Calculated properties

bare alpha-Al2O3(0001), reaction Al* + 3 HCl(g) + N2H4(g) → Al vacancy holding 3 H + AlCl3(N2H4)(g) at a top Al atom (originally bonded to 3 O), 1.37 nm² slab cell / ωB97M-V//r2SCAN+rVV10 (remark: not checked against measurements) / ΔE_rxn per atom removed (overall reaction) -2.98 eV